Simulation summary

| Crystal | Symmetry | Functional | Result |
|---|---|---|---|
| Cs2PdBr4 | P4/mmm | r2SCAN+rVV10 | mass per unit volume 4.03 g/cm3; decomposition energy (negative if stable) 21 meV atom⁻¹; cohesion energy 3.07 eV/atom |
| V3C2 | Fddd | r2SCAN | mass per unit volume 5.72 g/cm3; decomposition energy (negative if stable) 26 meV atom⁻¹; cohesion energy 6.44 eV/atom; density of states at the Fermi level 0.68 per eV per atom |
| Ca4UO5 | I4/m | r2SCAN+U | mass per unit volume 5.54 g/cm3; decomposition energy (negative if stable) 164 meV atom⁻¹; density of states at the Fermi level 0.19 per eV per atom |
| CuFe5O8 | F-43m | r2SCAN | mass per unit volume 5.29 g/cm3; cohesion energy 5.07 eV/atom; density of states at the Fermi level 0.115 per eV per atom |